First-principles data

We ran r²SCAN+SOC on Ta2ZrC3 (No. 164) (under uniaxial strain of +1.6% in the [0001] direction) and found that its volume is 11.8 Å³ per atom.